At the ωB97M-V/SMD//B3LYP-D4 level, TS2 for Si–N bond cleavage in Si(NH₂)₃–NH₂ (silicon nitride cluster model) by OH⁻ in water (2 further explicit waters, etchant at 1 mol/L, associative path; at this point: H transfer) shows a Wiberg index of the scissile Si–N bond to the leaving group of 0.51, a net atomic charge of the silicon centre from intrinsic atomic orbitals of 1.70 e and an IAO charge q(N) of the leaving atom of -0.91 e.
At the r2SCAN ΔSCF on r2SCAN+rVV10 geometries level, a Hf atom (bonded to 4 N, and to C of the surface) of intact adsorbed Hf(NMe2)4 on 4H-SiC (112̄0), clean (adsorbed at a surface density of 0.93 × 10¹⁴ per cm²) (remark: not checked against measurements; partly dissociated, with a bond stretched by over 18%; less sure, as electrons probably drifted into a level that the hole pulls down; less sure for a transition metal in a compound) shows a Hf 4f7/2 CLS (reference: Hf bonded to 4 N in gas-phase TDMAHf) of 2.10 eV and a ΔE_FS, final-state Hf 4f7/2 shift relative to Hf with 4 N neighbors in free Hf[N(CH3)2]4 of -1.72 eV.
According to LAK on r2SCAN geometries, a Ga atom (bonded to 4 O at 1.79 to 1.94 Å) in a-Ga-Zn-O (cation ratio Ga:Zn = 1:1) (non-defective cell, melt-quench realization 6) (remark: such values missed their lab check; a learned potential made the glass) has a ⁷¹Ga quadrupole coupling C_Q (eQV_zz/h) of 17.5 MHz.
At the r²SCAN level, a free-standing 0.9 nm thick (100) film of HfN (Fm-3m) (4 atomic layers, 300 K, current along [001]) (remark: not checked against measurements) shows a width-normalized ballistic conductance at ΔE_F = -0.2 eV of 9.37 G₀/nm, a width-normalized ballistic conductance at ΔE_F = -0.1 eV of 10.6 G₀/nm, a width-normalized ballistic conductance at ΔE_F = +0.1 eV of 12.1 G₀/nm and a width-normalized ballistic conductance at ΔE_F = +0.2 eV of 12.8 G₀/nm.